Task: estimate the HSE06 on r2SCAN geometries result for an O atom (bonded to 1 In and 3 Zn at 1.98 to 2.15 Å) in reduced-density amorphous InGaZnO₄ (ρ = 4.75 g cm⁻³) (defect-free, quenched sample 7) (remark: such values missed their lab check; a learned potential made the glass; the sign means little, as η is near 1).
Answer: NQCC C_Q for ¹⁷O -3.15 MHz